DFT results

compound, symmetry, case, method, remark, result
alpha-Al2O3, R-3c, "Os on Al's site, charge -2, spin 1/2, about C1 symmetry, nucleus: O with 4 Al at 1.79 to 2.08 Å, 4.34 Å from the atom with the most spin", HSE06, this charge is never the stable one, ¹⁷O isotropic hyperfine coupling constant -7.51 MHz; ¹⁷O anisotropic hfi parameter (A∥ − a)/2 -0.51 MHz; CQ(¹⁷O) -2.28 MHz; asymmetry parameter of the electric-field-gradient (EFG) tensor 0.86; net spin within the atom's Voronoi cell 0.004 electrons; s-orbital spin population in the atom's PAW sphere 0.001 electrons
m-zirconium oxide, -, "Al–vacancy defect pair (AlZr–VO), charge 0, spin 1/2, on the O site with 3 Zr at a mean 2.09 Å, about C1 symmetry, nucleus: O with 1 Al at 1.85 Å and 2 Zr at 2.05 to 2.17 Å, 4.1 Å from the atom with the most spin", HSE06, -, ¹⁷O isotropic hyperfine coupling constant -7.86 MHz; ¹⁷O anisotropic hfi parameter (A∥ − a)/2 -1.11 MHz; CQ(¹⁷O) -1.39 MHz; asymmetry parameter of the electric-field-gradient (EFG) tensor 0.34; net spin within the atom's Voronoi cell 0.021 electrons; s-orbital spin population in the atom's PAW sphere 0.001 electrons
monoclinic hafnium dioxide, P21/c, "F–Si defect pair (FO–SiHf), charge 0, spin 1/2, on the O site with 3 Hf at a mean 2.08 Å, about C1 symmetry, nucleus: O with 3 Hf at 2.08 to 2.18 Å, 2.44 Å from the atom with the most spin", HSE06, -, ¹⁷O isotropic hyperfine coupling constant -63.8 MHz; ¹⁷O anisotropic hfi parameter (A∥ − a)/2 -6.78 MHz; CQ(¹⁷O) 0.55 MHz; asymmetry parameter of the electric-field-gradient (EFG) tensor 0.76; net spin within the atom's Voronoi cell 0.061 electrons; s-orbital spin population in the atom's PAW sphere 0.007 electrons
hafnium zirconate, Pc, "La–Ta defect pair (LaZr–TaHf), polar orthorhombic phase, Hf and Zr in alternate (001) planes, charge +1, spin 1/2, about C1 symmetry, nucleus: O with 1 O at 2.07 Å, 2 Hf at 2.20 to 2.33 Å and 2 Zr at 2.22 to 2.27 Å, 2.07 Å from the atom with the most spin", r²SCAN on HSE06 geometries, "a lower, rearranged state exists; in a test radical the isotropic part was over 25% off the all-electron value", ¹⁷O isotropic hyperfine coupling constant -86.4 MHz; ¹⁷O anisotropic hfi parameter (A∥ − a)/2 -62.7 MHz
zircon-type hafnium orthosilicate, -, "B–F defect pair (BSi–FO), charge +1, spin 1/2, about Cs symmetry, nucleus: O with 1 Si at 1.63 Å and 2 Hf at 2.09 to 2.34 Å, 2.85 Å from the atom with the most spin, mean of 2 alike", HSE06, -, ¹⁷O isotropic hyperfine coupling constant -3.37 MHz; ¹⁷O anisotropic hfi parameter (A∥ − a)/2 -3.63 MHz; net spin within the atom's Voronoi cell 0.019 electrons; s-orbital spin population in the atom's PAW sphere 0.001 electrons; PAW-sphere p spin population of the atom 0.017 electrons